Calculated properties

At the PBE level, PtPdGeSi (P2$_{1}$/m, no. 11) (biaxially strained by -1% in the (001) plane) shows an average volume per atom of 15.9 Å³ per atom. According to CHGNet 0.3.0 (machine-learned potential), LuFeCrO4 (R3m) (+3.6% uniaxial strain along [0001], other dimensions held) has a strain energy of 8.765 meV per atom and a σ$_{uniaxial}$ (tensile > 0) of 6.031 GPa. At the PBE+D3(BJ) level, Ta$_{2}$NbTe$_{6}$ (Cm, no. 8) (biaxially strained by -0.75% in the (100) plane) shows an a-axis lattice constant of 14.54 Å, a lattice parameter b of 3.572 Å, a unit-cell parameter c of 9.138 Å, a density of 9.044 g/cm³, a ⟨d$_{NN}$⟩ of 2.737 Å and a minimum distance from Nb to its nearest neighbors of 2.668 Å. According to MACE-MPA-0 (machine-learned potential), RuNiSi$_{2}$ (P2$_{1}$, no. 4) (-2% uniaxial deformation along [001]) has a strain energy of 3.103 meV per atom and a σ$_{uniaxial}$ (tensile > 0) of -4.133 GPa.